DFT results

r2SCAN on HSE06 geometries run on α-quartz SiO2, complex formed by a Ga substitutional on Si and a P substitutional on Si (Ga_{Si}–P_{Si}), charge -1, spin 1/2, about C1 symmetry, nucleus: O with 1 P at 1.54 Å and 1 Ga at 1.83 Å, 1.54 Å from the atom with the most spin (remark: this charge is never the stable one; in a test radical the isotropic part was over 25% off the all-electron value) finished: isotropic ¹⁷O hyperfine coupling a = -19.5 MHz, axial ¹⁷O hyperfine coupling b (A∥ = a + 2b) = -6.23 MHz
HSE run on baddeleyite-type HfO2, complex formed by a C substitutional on O and an O-site vacancy (C_{O}–V_{O}), charge +1, spin 1/2, on the O site with 4 Hf at a mean 2.20 Å and the O site with 3 Hf at a mean 2.08 Å, about C1 symmetry, nucleus: O with 3 Hf at 2.01 to 2.17 Å, 3.03 Å from the atom with the most spin (remark: this charge is never the stable one) finished: isotropic ¹⁷O hyperfine coupling a = -4.36 MHz, axial ¹⁷O hyperfine coupling b (A∥ = a + 2b) = -3.60 MHz, quadrupole coupling eQVzz/h of ¹⁷O = 0.94 MHz, field-gradient asymmetry η = 0.19, net spin on the atom (in its Voronoi cell) = 0.020 electrons, net s spin on the atom (in its PAW sphere) = 0.001 electrons
r2SCAN on HSE06 geometries run on theta-Al2O3 (#12), aluminum–oxygen divacancy (V_{Al}–V_{O}), charge +2, spin 3/2, on the Al site with 4 O at a mean 1.77 Å and the O site with 3 Al at a mean 1.83 Å, about Cs symmetry, nucleus: O with 3 Al at 1.75 to 1.85 Å, 2.65 Å from the atom with the most spin, mean of 2 alike (remark: the ground state is unsure; in a test radical the isotropic part was over 25% off the all-electron value) finished: isotropic ¹⁷O hyperfine coupling a = -3.11 MHz, axial ¹⁷O hyperfine coupling b (A∥ = a + 2b) = -2.20 MHz